Simulation summary

We ran HSE06@PBE on a sheet of W2Te3S (Cm) (2 layers) and found that its computed bandgap energy is 1.4 eV.